Calculated properties

| Compound | Symmetry | System | Functional | Result |
|---|---|---|---|---|
| AlInSe3 | P6_1, no. 169 | - | HSE06 | theoretical Eg 2.62 eV |
| CdNa2Ge2Se6 | Cc, no. 9 | - | r2SCAN | ΔHf -0.73 eV/atom |
| In15Cd8AgBr32 | Cm, no. 8 | - | HSEsol | net magnetization 0.00 Bohr magnetons per atom |
| Pb3GeTe4 | P4/mmm, no. 123 | - | HSE06 | theoretical smallest direct gap 0.90 eV |
| AlGa2N3(1 0 0) surface | Cmc2_1, no. 36 | - | r2SCAN+rVV10 | IE (semilocal DFT) 6.29 eV; semilocal electron affinity χ = E_vac − EC 3.11 eV |
| CdZnSi2P4 | I-4 | Na on Zn's site | r2SCAN, against HSE06's band edges | acceptor transition level relative to the valence band maximum 0.27 eV; distance of the deepest charge transition level from the closer band edge 0.27 eV |
| Mo4Ta3 | I4/mmm, no. 139 | - | RPBE | ΔE_ads(CO) at the RPBE level -1.648 eV |
| Ga27As25N2 | P1, no. 1 | - | r2SCAN | ΔHf -0.41 eV/atom |
| GdLi3Br6(0 2 1) surface | C2, no. 5 | - | r2SCAN+rVV10 | E_surf 0.26 J m-2 |
| Sc2TeSe2(0 1 3) surface | Fddd, no. 70 | atoms: as cut | r2SCAN+rVV10 | IE (semilocal DFT) 4.20 eV; semilocal electron affinity χ = E_vac − EC 4.07 eV |
| NbS | P-6m2, no. 187 | - | PBEsol | net magnetization 0.00 Bohr magnetons per atom |
| ZnBeTe2 | I-42d | neutral Zn vacancy, Zn-rich | r2SCAN | energy of formation 2.74 eV |